Relaxed structures from a DFT study of a free-standing (101) film of 4 cation layers cut from polar orthorhombic (Pca21) HfO2; polar axis c, with 3 H2O taken up on each face and 1 × (H⁺ taken off on the positive face and H⁺ added on the negative face) per 36 Å² cell

They can include metastable forms, forms that only their symmetry keeps from distorting, and reference structures, such as a clean host or a free molecule. Many lattices were held, and may come from another functional. Learned potentials proposed many of the starting structures, and made any amorphous part.

A film (12 H, 8 Hf and 22 O atoms), relaxed in r2SCAN+rVV10:
42
Lattice="5.0147 0 0 0 7.2581 0 0 0 25.9" pbc="T T F"
H 1.399 0.687 6.998
H 1.554 5.141 7.148
O 1.675 0.035 7.646
O 1.445 4.278 7.568
H 3.863 0.807 8.34
H 4.102 3.063 8.567
H 3.3 5.784 8.688
O 4.346 0.883 9.171
O 4.337 3.471 9.409
Hf 1.307 4.079 9.514
O 2.727 5.75 9.46
Hf 1.284 0.263 9.624
O 2.021 2.173 9.594
O 0.365 5.791 10.306
Hf 3.637 2.139 11.014
O 2.668 0.166 11.308
O 2.392 3.973 11.321
O 0.322 1.124 11.428
Hf 3.729 5.563 11.467
O 4.783 3.792 11.997
Hf 1.375 0.325 13
O 2.726 2.021 12.958
O 2.261 5.642 13.15
Hf 1.417 3.679 13.227
O 4.664 6.411 13.168
O 0.427 1.984 14.057
O 2.91 3.764 14.754
Hf 3.586 5.725 14.812
O 2.407 0.239 14.91
O 0.435 4.679 14.941
Hf 3.678 1.871 14.964
H 0.679 0.079 15.718
O 4.725 0.075 15.839
H 0.63 4.204 15.757
O 3.778 2.589 16.884
O 3.234 5.156 16.932
H 3.399 4.165 17.058
H 4.603 0.022 17.459
H 3.994 2.008 17.622
H 3.609 5.679 17.671
O 4.336 7.163 18.414
H 0.142 7.054 18.902

A film (12 H, 8 Hf and 22 O atoms), relaxed in r2SCAN+rVV10:
42
Lattice="5.0147 0 0 0 7.2581 0 0 0 24.6" pbc="T T F"
H 1.396 0.687 7.023
H 1.551 5.162 7.177
O 1.447 4.294 7.59
O 1.669 0.035 7.672
H 3.867 0.82 8.372
H 4.101 3.077 8.605
H 3.306 5.795 8.71
O 4.35 0.891 9.203
O 4.344 3.481 9.446
Hf 1.315 4.085 9.535
O 2.734 5.757 9.483
O 2.033 2.18 9.601
Hf 1.287 0.274 9.652
O 0.376 5.798 10.336
Hf 3.639 2.145 11.044
O 2.674 0.178 11.334
O 2.39 3.966 11.344
O 0.337 1.155 11.453
Hf 3.727 5.56 11.483
O 4.779 3.807 12.048
Hf 1.376 0.324 13.027
O 2.736 2.029 12.999
O 2.281 5.637 13.162
O 4.665 6.435 13.169
Hf 1.416 3.692 13.273
O 0.434 1.989 14.101
O 2.927 3.77 14.829
Hf 3.625 5.737 14.817
O 2.399 0.225 14.91
O 0.457 4.708 14.941
Hf 3.658 1.848 14.961
H 0.633 0.09 15.819
H 0.706 4.296 15.802
O 4.677 0.089 15.87
O 3.465 2.386 16.99
O 3.459 5.22 17.018
H 3.423 4.248 17.158
H 1.755 3.019 17.273
H 0.184 2.957 17.352
O 0.946 3.564 17.365
H 4.228 5.555 17.496
H 3.583 1.631 17.577
